First-principles data

## low-density a-InGaZnO4 (ρ = 5.24 g/cm³), In atom (with a share of the trapped electrons; neighbours O at 2.12, 2.16 and 2.28 Å; nearest metal Zn at 2.60 Å; 1.79 Å from the defect) at an O vacancy (charge 0; the missing O was bonded to 1 In and 2 Zn; nearest metals Zn at 1.6 Å, In at 1.8 Å, Zn at 2.1 Å, Zn at 3.8 Å and In at 4.0 Å)
LAK on r²SCAN geometries results
remark: such values missed their lab check, which had only other elements; a learned potential made the glass
nuclear quadrupole interaction constant C_Q(¹¹⁵In): -308 MHz
asymmetry parameter η of the electric field gradient tensor: 0.44